DFT results

1. triclinic C₁₂H₁₀Cl₂CuN₂O₅ [P1̄]: r²SCAN+rVV10 nearest neighbours (H–O) 0.97 Å, nearest neighbours (H–C) 1.08 Å, nearest neighbours (C–O) 1.22 Å, nearest neighbours (N–C) 1.33 Å, nearest neighbours (C–C) 1.38 Å, nearest neighbours (N–Cu) 2.01 Å
2. tetragonal EuIn₂Pb [P4/mmm]: r2SCAN meta-GGA nearest neighbours (Eu–Pb) 3.32 Å, nearest neighbours (In–In) 3.32 Å
3. monoclinic C₁₀H₁₀Cu₃N₄O₁₂ [P2₁/c]: r²SCAN+rVV10 nearest neighbours (O–H) 0.98 Å, nearest neighbours (C–H) 1.08 Å, nearest neighbours (C–O) 1.24 Å, nearest neighbours (N–N) 1.32 Å, nearest neighbours (C–N) 1.36 Å, nearest neighbours (Cu–O) 1.93 Å
4. Fr2RbMnO4 [Imm2]: r²SCAN+U nearest neighbours (Mn–O) 1.70 Å, nearest neighbours (Rb–O) 2.65 Å, nearest neighbours (Fr–O) 2.98 Å